DFT results

| Formula | Space group | Case | Functional | Remark | Result | expt. |
|---|---|---|---|---|---|---|
| Cs3NbO4 | Imm2 | +1.5% biaxial strain in the (001) plane | HSE06 | doubtful | hole mass (harmonic mean over directions) 5.527 m_e | - |
| Ba2BO3Br | P321 | - | LAK | doubtful | hole mass (harmonic mean over directions) 5.843 m_e | - |
| YAlN2 | C2/m | - | PBEsol | - | hole mass (harmonic mean over directions) 0.384 m_e | - |
| Ca3PbSe4 | P4/mmm | - | vdW-DF-cx | - | hole mass (harmonic mean over directions) 0.174 m_e; shear modulus (Hill average) 32.55 GPa; Young's modulus (Hill average) 80.84 GPa; elastic constant C11 94.89 GPa; elastic constant C12 45.73 GPa | - |
| Mg2Zn5S7 | R3m | - | PBEsol | - | hole mass (harmonic mean over directions) 0.534 m_e | - |
| strontium hafnium selenide (SrHfSe3) | Amm2 | - | r2SCAN | doubtful | hole mass (harmonic mean over directions) 0.617 m_e | - |
| Y2STeH2 | P-3m1 | - | PBEsol+SOC | - | hole mass (harmonic mean over directions) 0.319 m_e | - |
| Ac2HfN2O2 | I4/mmm | - | PBEsol | doubtful | hole mass (harmonic mean over directions) 0.342 m_e | - |
| scheelite-type yttrium orthovanadate | - | -4.5% uniaxial deformation along [001] | PBEsol | doubtful | hole mass (harmonic mean over directions) 2.079 m_e | - |
| LaAuO2 | Pnnm | - | PBEsol | doubtful | hole mass (harmonic mean over directions) 0.968 m_e | - |
| ordered Sn0.5Ge0.5Se | Pm | - | rev-vdW-DF2 | - | hole mass (harmonic mean over directions) 0.332 m_e | - |
| Hg2MgZnSe4 | Aem2 | - | r2SCAN | doubtful | hole mass (harmonic mean over directions) 0.204 m_e | - |
| beta-acetonitrile (C2H3N) | Cmc21 | P = 4 GPa | TASK | - | hole mass (harmonic mean over directions) 1.429 m_e | - |
| La5AgS8 | I-4 | biaxial ε_∥ = +0.8%, (100) plane | HSE06 | doubtful | hole mass (harmonic mean over directions) 1.097 m_e | - |
| Ba2SnI6 | R-3m | - | r2SCAN+rVV10 | doubtful | hole mass (harmonic mean over directions) 1.337 m_e | - |
| C16H11IO | P1 | - | rVV10 | - | hole mass (harmonic mean over directions) 1.999 m_e | - |
| Cd3GeS3Te | Amm2 | biaxial ε_∥ = -3%, (001) plane | GLLB-SC | - | hole mass (harmonic mean over directions) 0.618 m_e | - |
| PbCd3S4 | Pm | biaxial ε_∥ = +0.75%, (001) plane | LAK | - | hole mass (harmonic mean over directions) 0.915 m_e; energy relative to the unstrained cell 0.606 meV/atom; mean in-plane stress, positive in tension 0.470 GPa | - |
| coesite (SiO2) | C2/c | - | r2SCAN | - | hole mass (harmonic mean over directions) 3.488 m_e; median energy of the optical transitions 14.35 eV | - |
| SrIn2SnO6 | R-3 | +1% biaxial strain in (0001), no Poisson relaxation | r2SCAN | doubtful | hole mass (harmonic mean over directions) 2.466 m_e | - |
| RbMgCuTe2 | I-4m2 | +3% strain along [110], no Poisson relaxation | PBEsol | doubtful | hole mass (harmonic mean over directions) 0.554 m_e | - |
| cadmium silicon phosphide (CdSiP2) | I-42d | -0.8% uniaxial deformation along [110] | vdW-DF-cx | - | hole mass (harmonic mean over directions) 0.275 m_e | unstrained CdSiP2 (chalcopyrite, I-42d): hole mass 0.7 m_e |
| Zn2Ga2N2SO | Pm | - | vdW-DF-C09 | - | hole mass (harmonic mean over directions) 0.325 m_e | - |
| Cs2ScI5 | P4/mmm | -0.75% uniaxial strain along [001] | optB86b-vdW | doubtful | hole mass (harmonic mean over directions) 0.957 m_e | - |
| SiI3At | Pmn21 | - | r2SCAN+D3(BJ) | - | hole mass (harmonic mean over directions) 1.051 m_e | - |
| Rb2KNF6 | Fm-3m | - | r2SCAN | - | hole mass (harmonic mean over directions) 2.090 m_e | - |
| Ba2Sr2Se3Te | I4/mmm | P = 4 GPa | r2SCAN | - | hole mass (harmonic mean over directions) 0.415 m_e | - |
| Rb2LiAuH6 | I4/mmm | - | r2SCAN | - | hole mass (harmonic mean over directions) 0.875 m_e; shear modulus (Hill average) 11.62 GPa; Young's modulus (Hill average) 27.87 GPa; elastic constant C11 31.48 GPa; elastic constant C12 5.58 GPa | - |
| monoclinic benzene (C6H6) | P21/c | +3% biaxial strain in the (001) plane, other dimensions held | PBEsol+D3(BJ) | doubtful | hole mass (harmonic mean over directions) 3.110 m_e | - |
| Hg2SnGeP4 | I-4 | - | r2SCAN | doubtful: the gap is so narrow that the bands may be inverted | hole mass (harmonic mean over directions) 0.051 m_e | - |
| SrCaMoO5 | P1 | - | r2SCAN | doubtful | hole mass (harmonic mean over directions) 2.992 m_e | - |
| LiAg2SbCl6 | R3 | - | r2SCAN-L | doubtful | hole mass (harmonic mean over directions) 2.386 m_e | - |